formula, space group, system, method, remark, result
cubic BN, -, "substitutional H impurity at the N site, 1×10²⁰ cm⁻³ neutral defects, H displaced from the lattice site after relaxation", HSE06 (partly with r2SCAN force constants) + T-matrix and Boltzmann transport, "the same calculation in r2SCAN missed its lab check; from a small supercell, whose images affect the defect strongly; rough, as a distortion around the defect is nearly unstable", lattice contribution to thermal conductivity at 300 K including boundary scattering with Lb = 20 nm 52.1 W m-1 K-1; lattice contribution to thermal conductivity at 300 K including boundary scattering with Lb = 100 nm 112 W m-1 K-1; lattice contribution to thermal conductivity at 300 K including boundary scattering with Lb = 1000 nm 185 W m-1 K-1
B3 AlAs, -, "F in an interstitial position, q = -1, no scattering by free electrons or holes", r2SCAN + T-matrix and Boltzmann transport, this method missed its lab check on dopants that give free carriers; the defect's scattering is probably a little low, phonon thermal conductivity at 300 K and a defect density of 1 × 10¹⁷ cm⁻³ 100 W m-1 K-1; phononic thermal conductivity at 300 K with 1 × 10¹⁸ defects per cubic centimeter 98.3 W m-1 K-1; lattice heat conductivity for 1 × 10¹⁹ defects per cubic centimeter at 300 K 83.5 W m-1 K-1; κL at 300 K with 1 × 10²⁰ defects/cm³ 45.1 W m-1 K-1; phonon thermal conductivity at 300 K and a defect density of 1 × 10²¹ cm⁻³ 17.5 W m-1 K-1
GaInO4Zn, R3m, "substitutional Be impurity at the In site, chemically ordered cell, 1E20 defects/cc, each of charge -1, Be relaxes away from the substitutional site, carrier scattering of phonons omitted", HSE06 (partly with r2SCAN force constants) + T-matrix and Boltzmann transport, "the same calculation in r2SCAN missed its lab check on dopants that give free carriers; the defect's scattering is probably a little low; the real, disordered material conducts heat much less well", κL ∥ c at 300 K 15.8 W m-1 K-1
tetragonal rutile O2Sn, -, "substitutional Mn impurity at the Sn site, defect conc. 1E20/cm³, zero charge, 3 unpaired e⁻, directional avg.", HSE06 (partly with r2SCAN force constants) + T-matrix and Boltzmann transport, the same calculation in r2SCAN missed its lab check; leaves out scattering by the defect's spin or reorientation, lattice contribution to thermal conductivity at 300 K including boundary scattering with Lb = 20 nm 11.1 W m-1 K-1; lattice contribution to thermal conductivity at 300 K including boundary scattering with Lb = 100 nm 20.7 W m-1 K-1; lattice contribution to thermal conductivity at 300 K including boundary scattering with Lb = 1000 nm 32.7 W m-1 K-1
B1 MgO, -, "substitutional B impurity at the O site, uncharged, 3 unpaired e⁻", r2SCAN + T-matrix and Boltzmann transport, this method missed its lab check; leaves out scattering by the defect's spin or reorientation, phonon thermal conductivity at 300 K and a defect density of 1 × 10¹⁷ cm⁻³ 53.8 W m-1 K-1; phononic thermal conductivity at 300 K with 1 × 10¹⁸ defects per cubic centimeter 53.7 W m-1 K-1; lattice heat conductivity for 1 × 10¹⁹ defects per cubic centimeter at 300 K 52.7 W m-1 K-1; κL at 300 K with 1 × 10²⁰ defects/cm³ 45.8 W m-1 K-1; phonon thermal conductivity at 300 K and a defect density of 1 × 10²¹ cm⁻³ 28.1 W m-1 K-1
c-In2O3, -, "substitutional Na impurity at the In site, In site with C2 symmetry, charge state -2, free-carrier scattering neglected", PBEsol (partly with r2SCAN force constants) + T-matrix and Boltzmann transport, the same calculation in r2SCAN missed its lab check on dopants that give free carriers; the defect's scattering is probably a little low; the change in the bonds probably reaches beyond the atoms calculated, phonon thermal conductivity at 300 K and a defect density of 1 × 10¹⁷ cm⁻³ 12.8 W m-1 K-1; phononic thermal conductivity at 300 K with 1 × 10¹⁸ defects per cubic centimeter 12.8 W m-1 K-1; lattice heat conductivity for 1 × 10¹⁹ defects per cubic centimeter at 300 K 12.7 W m-1 K-1; κL at 300 K with 1 × 10²⁰ defects/cm³ 11.6 W m-1 K-1; phonon thermal conductivity at 300 K and a defect density of 1 × 10²¹ cm⁻³ 7.89 W m-1 K-1
ZnTe, F-43m, "Mg on Zn's site, neutral, 1e20 defects/cm³", HSE06 (partly with r2SCAN force constants) + T-matrix and Boltzmann transport, the same calculation in r2SCAN missed its lab check; the change in the bonds probably reaches beyond the atoms calculated, lattice thermal conductivity κL at 300 K in the mass-only approximation for defect scattering 17.0 W m-1 K-1; LTC at 300 K with the defect modelled solely by changes in interatomic force constants 16.4 W m-1 K-1
α-Al2O3, R-3c, "F in an interstitial position, charge state +1, free-carrier scattering neglected, defect concentration 1 × 10²⁰ cm⁻³, directionally averaged", r2SCAN + T-matrix and Boltzmann transport, this method missed its lab check on dopants that give free carriers; the defect's scattering is probably a little low; may not be converged in the phonon mesh, lattice contribution to thermal conductivity at 300 K including boundary scattering with Lb = 20 nm 11.0 W m-1 K-1; lattice contribution to thermal conductivity at 300 K including boundary scattering with Lb = 100 nm 17.1 W m-1 K-1; lattice contribution to thermal conductivity at 300 K including boundary scattering with Lb = 1000 nm 24.6 W m-1 K-1